Simulation summary

| formula | space group | case | method | remark | result |
|---|---|---|---|---|---|
| AlB5P5As | Pm | neutral P vacancy (site 2 of 5), 24-atom cell | revTPSS | - | computed ε(lowest unoccupied) − ε(highest occupied) 0.000 eV |
| Hg3MgTe5Zn | Cm | - | DFT-LDA | - | computed ε(lowest unoccupied) − ε(highest occupied) 0.000 eV |
| Li2PbF6 (lithium hexafluoroplumbate) | R3 | neutral vacancy on the F sublattice (site 1 of 2), 36 atoms/cell | RS-DDH | - | computed ε(lowest unoccupied) − ε(highest occupied) 3.987 eV; total magnetic moment per cell 1 μB; maximum local spin moment 0.204 μB |
| Hg3MgTe6Zn2 | P3m1 | In substitutional on Hg (site 1 of 3), substituted fraction x = 1/9 | DFT (PBEsol) | - | computed ε(lowest unoccupied) − ε(highest occupied) 0.000 eV; computed largest gap near E_F 0.224 eV |
| LiMnSb | P4/nmm | neutral H interstitial defect, 24 atoms/cell | AM05 | - | computed ε(lowest unoccupied) − ε(highest occupied) 0.189 eV |
| CrCs2H6Mg | P-3m1 | - | CAM-B3LYP | - | computed ε(lowest unoccupied) − ε(highest occupied) 5.495 eV; maximum local spin moment 1.937 μB |
| As3Ga2In | P31m | S substitutional on As (next to 4 Ga), substituted fraction x = 1/18 | vdW-DF-C09 | - | computed ε(lowest unoccupied) − ε(highest occupied) 0.000 eV |
| AsIn3P2 | Pmm2 | Ge substitutional on As, substituted fraction x = 1/4 | DFT (PBEsol) | - | computed ε(lowest unoccupied) − ε(highest occupied) 0.000 eV |
| stannite Cu2ZnGeSe4 | I-42m | P substituting for Zn, 1 in 4 | hybrid DFT (HSE06) | doubtful: a missing or small moment may come from starting with too little spin, or none | computed ε(lowest unoccupied) − ε(highest occupied) 0.000 eV |
| MoO4P | Cmcm | Mn substitutional on Mo, substituted fraction x = 1/8 | DFT (PBEsol) | not the ground state | computed ε(lowest unoccupied) − ε(highest occupied) 0.000 eV |
| Cu2ZnGeTe4 | I-4 | Nb substituting for Cu (site 2 of 2), 1 in 8 | hybrid DFT (HSE06) | doubtful: the moment doesn't fit the electron count, so bands are partly filled on this k-mesh | computed ε(lowest unoccupied) − ε(highest occupied) 0.000 eV; total magnetic moment per cell 1.75 μB; maximum local spin moment 1.211 μB |
| NaLi2CoF6 | R3 | Zn substituting for Li (6-fold site), 1 in 8 | PBEsol0 | - | computed ε(lowest unoccupied) − ε(highest occupied) 0.549 eV; total magnetic moment per cell 15 μB; maximum local spin moment 3.289 μB |
| roquesite (copper indium sulfide) | - | Bi substitutional on S, substituted fraction x = 1/16 | DFT-LDA | - | computed ε(lowest unoccupied) − ε(highest occupied) 0.000 eV |
| CsMg2Zn2As3 | Pmmm | neutral As interstitial, 32-atom cell | DFT (PBEsol) | - | computed ε(lowest unoccupied) − ε(highest occupied) 0.000 eV |
| BaMoO4 (barium molybdate) | C2/c | Ge substitutional on Mo, substituted fraction x = 1/4 | DD-r2SCANH | - | computed ε(lowest unoccupied) − ε(highest occupied) 3.393 eV; total magnetic moment per cell 2 μB; maximum local spin moment 0.712 μB |
| Ge6InSi4Sn5 | P1 | two widely spaced dopants | r2SCAN-L | - | computed ε(lowest unoccupied) − ε(highest occupied) 0.000 eV |
| Hg3Te4Zn | Amm2 | Tl substitutional on Hg (site 1 of 2), substituted fraction x = 1/12 | DFT (PBEsol) | - | computed ε(lowest unoccupied) − ε(highest occupied) 0.000 eV |
| MgZr3O | Pm-3m | B substituting for O, 1 in 8 | r2SCAN+rVV10 | - | computed ε(lowest unoccupied) − ε(highest occupied) 0.000 eV |
| Cl5FeTl3 | Fmmm | - | HSE12s | - | computed ε(lowest unoccupied) − ε(highest occupied) 3.871 eV; maximum local spin moment 3.598 μB |
| Cd4Se5TeZn2 | P3m1 | - | vdW-DF-C09 | - | computed ε(lowest unoccupied) − ε(highest occupied) 0.031 eV |
| In4P3Sb | P1 | Sn substitutional on Sb, substituted fraction x = 1/4 | DFT (PBEsol) | - | computed ε(lowest unoccupied) − ε(highest occupied) 0.000 eV |
| CdPb2Se4Sn | P2/m | Al substitutional on Cd, substituted fraction x = 1/4 | hybrid DFT (HSE06) | - | computed ε(lowest unoccupied) − ε(highest occupied) 0.000 eV |
| In8P3As5 | R3m | neutral As-on-P antisite (site 2 of 3), 48-atom cell | DFT-LDA | - | computed ε(lowest unoccupied) − ε(highest occupied) 0.000 eV |
| GeSi | R3m | neutral vacancy on the Si sublattice (site 5 of 8), 48 atoms/cell | GFN1-xTB (tight binding) | - | computed ε(lowest unoccupied) − ε(highest occupied) 0.000 eV |
| Ag2MgSe4Sn | I-42m | Si substitutional on Sn, substituted fraction x = 1/4 | rev-vdW-DF2 | - | computed ε(lowest unoccupied) − ε(highest occupied) 0.134 eV |
| BiMg2Na3O6 | C2/m | - | DSH+SOC | - | computed ε(lowest unoccupied) − ε(highest occupied) 5.173 eV |
| Al6GaN3P4 | R3m | neutral P-on-N antisite (next to 3 Al and 1 Ga), 42 atoms/cell | SCAN+rVV10 | - | computed ε(lowest unoccupied) − ε(highest occupied) 0.000 eV |
| Ag3AsS4 | Pmn21 | - | hybrid DFT (HSE06) | - | computed ε(lowest unoccupied) − ε(highest occupied) 1.652 eV |
| MgCd3Zn2O6 | Pm | neutral Cd vacancy (site 3 of 3), 24-atom cell | HISS | - | computed ε(lowest unoccupied) − ε(highest occupied) 1.646 eV; total magnetic moment per cell 2 μB; maximum local spin moment 0.729 μB |
| Ba3O9W2 | R-3c | Gd substitutional on W, substituted fraction x = 1/4 | hybrid DFT (HSE06) | - | computed ε(lowest unoccupied) − ε(highest occupied) 2.428 eV; total magnetic moment per cell 4 μB; maximum local spin moment 6.863 μB |
| Li4NpO5 | I4/m | - | hybrid DFT (HSE06) | - | computed ε(lowest unoccupied) − ε(highest occupied) 3.884 eV; maximum local spin moment 0.974 μB |
| SnSiGe2 | P3m1 | Bi substituting for Sn (site 1 of 4), 1 in 12 | hybrid DFT (HSE06) | - | computed ε(lowest unoccupied) − ε(highest occupied) 0.000 eV |